1. Mo$_{3}$TiV$_{8}$ [P3m1, trigonal], manganese-on-vanadium substitution (Mn$_{V}$) (site 1 of 4), 1 of 24 replaced: BEEF-vdW density of states within about 0.4 eV of the Fermi level 0.849 states/eV per atom
2. AuPd$_{8}$Y$_{3}$ [Cm, monoclinic]: MVS density of states within about 0.4 eV of the Fermi level 0.458 states/eV per atom
3. AlSc$_{2}$Y [P4/mmm, tetragonal], neutral scandium antisite on the aluminum site (ScAl), 32-atom supercell: HSEsol density of states within about 0.4 eV of the Fermi level 0.985 states/eV per atom
4. Au$_{4}$FeMnZn$_{2}$ [P4/mmm, tetragonal]: MS2 density of states within about 0.4 eV of the Fermi level 0.427 states/eV per atom, spin polarisation near the Fermi level -33.87 %, largest spin moment on one atom 3.859 μB
5. AgCa$_{6}$Pd$_{5}$ [Cmmm, orthorhombic]: GAM density of states within about 0.4 eV of the Fermi level 0.409 states/eV per atom
6. Ti3AuH3 [Pm-3n], neutral C interstitial, 28-atom cell: r2SCAN density of states within about 0.4 eV of the Fermi level 0.474 states/eV per atom
7. Cu$_{4}$Si$_{4}$Y$_{3}$ [C2/m, monoclinic], lutetium-on-yttrium substitution (LuY) (12-fold site), 1 of 9 replaced: r2SCAN density of states within about 0.4 eV of the Fermi level 0.222 states/eV per atom
8. Ni$_{4}$PtSc$_{5}$ [P4/mmm, tetragonal]: SCAN+rVV10 density of states within about 0.4 eV of the Fermi level 0.616 states/eV per atom